First-principles data

| Crystal | Symmetry | System | Functional | Remark | Result | experiment |
|---|---|---|---|---|---|---|
| rhombohedral ZnCu2AgSc4 | R-3m | - | r²SCAN | - | lattice constant a 4.675 Å; unit-cell parameter c 22.95 Å; volumetric mass density 5.505 g/cc; mean NN distance 2.819 Å | - |
| Pt3Ni7 | Amm2 | - | r²SCAN | - | E_form -0.07 eV per atom | Pt0.3Ni0.7 (alloy, Fm-3m): formation enthalpy -7.811 kJ/mol (298 K, solid solution, from solid Pt and Ni) |
| rhombohedral Ag3Ca4Ge | R-3m | - | r²SCAN | - | cell volume per atom 24.6 A^3/atom | - |
| monoclinic MgTe2O5 | C2/c | - | WC | - | calculated lowest direct bandgap 2.706 eV | - |
| tetragonal CuLi8 | I4/mmm | (100) biaxial strain, ε = +2% | PET-OMat-S (machine-learned potential) | - | energy difference ΔE with respect to the unstrained lattice 1.407 meV/atom; mean in-plane stress σ∥ (positive = tensile) 0.644 GPa | - |
| orthorhombic Ga2RuHf | Cmcm | at the lattice parameters of HfCoGa2 | r²SCAN | - | average DOS within approximately ±0.2 eV of the Fermi level 0.675 states/eV per atom | - |
| tetragonal Pd6AlTe | P4/mmm | - | r²SCAN | - | E_form -0.41 eV per atom | - |
| trigonal PdFe5 | P-3m1 | - | PET-OMat-S (machine-learned potential) | without LO-TO splitting | highest Γ-point phonon frequency 264 cm-1 | - |
| monoclinic W4Ge3Si5 | Cm | (010) biaxial strain, ε = +1.2% | GGA-PBEsol | - | cell volume per atom 14.3 A^3/atom | - |
| rhombohedral AlInSc3N5 | R3m | at p = 6 GPa | GGA-PBEsol | - | cell volume per atom 10.6 A^3/atom | - |
| rhombohedral Sn7C2Si5 | R3m | - | r²SCAN | - | cell volume per atom 23.9 A^3/atom | - |
| tetragonal LuLiO2 | I41/amd | - | r²SCAN | - | E_form -3.22 eV per atom | - |
| monoclinic SnGeSSe3 | P21/m | (100) biaxial strain, ε = +4.5% | rev-vdW-DF2 | doubtful: it relaxed to a cell whose proportions differ from the given one's by over 8% | cell volume per atom 24.1 A^3/atom | - |
| orthorhombic W2NbCN2 | Amm2 | -3% strain applied along the [100] axis | MACE-MPA-0 (machine-learned potential) | - | cell volume per atom 10.2 A^3/atom | - |
| trigonal Zr6C | P-31m | - | HSE | - | average DOS within approximately ±0.2 eV of the Fermi level 0.501 states/eV per atom; isotropic shear modulus μ (Hill approximation) 64.70 GPa; Young's modulus (Voigt–Reuss–Hill average) 161.6 GPa; elastic stiffness c11 195.5 GPa; elastic stiffness c12 62.75 GPa; elastic stiffness c13 61.33 GPa | - |
| monoclinic BeSn2Pb3Te6 | C2/m | - | MACE-MPA-0 (machine-learned potential) | - | bulk modulus 24 GPa | - |